Calculated properties

Hf4 Si6 Ta5 Ti1 [P3] was studied in PET-OMAD-S (machine-learned potential), where its lowest q = 0 optical phonon frequency ν_opt (minus sign if imaginary) equals 58.22 cm⁻¹.